{"compound": "Al₄Ga₂In₃ScN₁₀", "space_group": "C2", "method": "r²SCAN", "energy of mixing from In2GaAl2N5 and Sc2GaAl2N5 in the I-4m2 structure [meV/atom]": -3.484}